PBEsol on r²SCAN+rVV10 geometries predicts that an orthorhombic (Pca2_1) Hf$_{0.5}$Zr$_{0.5}$O$_{2}$(111) ferroelectric capacitor with Ru(0001) electrodes at zero bias (6 cation planes thick, ordered alloy, at +1% biaxial strain, hcp Ru strained to fit the film, abrupt single-domain model, polarization counted from cubic fluorite) (remark: the same calculation in HSE06 missed its lab check) has an electron injection barrier at the electrode from which the polarization points away of 1.56 eV, an electron injection barrier at the electrode to which the polarization points of 1.74 eV, a p-type SBH (polarization away from the interface) of 2.42 eV and a φ$_{Bp}$ at the interface where P points from the film into the electrode of 2.24 eV.
ωB97M-V//r²SCAN+rVV10 predicts that the reaction [C2H3O2]* + Ru(dmpd)2 → dmpd* + [C2H3O2]Ru(dmpd) (Ru(dmpd)2 = bis(2,4-dimethylpentadienyl)ruthenium) at a full inhibitor layer of acetic acid (bound by AcOH + OH* → C2H3O2* + H2O; 3.4 per nm²) on a-SiO$_{2}$ (4.1 OH/nm²) (slab cell with a surface area of 1.45 nm²) (remark: not checked against measurements; a higher saddle may lie on the way; from a constrained structure, not a true saddle; one patch of a glass that a learned potential made; the slab has a lower form) has a ΔE‡ relative to the separated reactants of 2.65 eV and a surface reaction barrier starting from the adsorbed state of 3.52 eV.